PBEsol ΔSCF on r²SCAN+rVV10 geometries run on pristine AlN (10-10) facet, Ti atom (bonded to 4 Cl, and to 2 N of the surface) of intact adsorbed TiCl4, surface concentration Γ = 1.08 nm⁻² (remark: not checked against measurements; partly dissociated, with a bond stretched by over 18%; less sure, as electrons probably drifted into a level that the hole pulls down; less sure for a transition metal in a compound) finished: Ti 2p3/2 BE shift from Ti with 4 bonded Cl neighbors in TiCl4 vapor = -2.69 eV
r²SCAN+rVV10 run on amorphous Si3N4 with 4.3×10¹⁴ cm⁻² NH2 and 4.3×10¹⁴ cm⁻² NH, reaction N-H* + SiMe2(nOct)(NMe2) → N-SiMe2(nOct)* + HNMe2 (SiMe2(nOct)(NMe2) = (dimethylamino)dimethyl(octyl)silane), surface cell area 2.33 nm² (remark: one patch of a glass that a learned potential made; the slab has a lower form) finished: dTS(H–N) of the bond formed in the reaction = 1.08 angstrom, dTS(Si–N) of the bond formed in the reaction = 2.41 angstrom, dTS(N–H) of the bond cleaved in the reaction = 1.67 angstrom, dTS(Si–N) of the bond cleaved in the reaction = 1.90 angstrom, TS imaginary frequency (lower bound) = 156 1/cm, ΔE_ZPE of the transition state with respect to the isolated reactants = 0.07 eV